Task: estimate the LDA result for NbTaP2 (C2/m).
Answer: DOS within ~0.2 eV of EF 0.599 states/eV per atom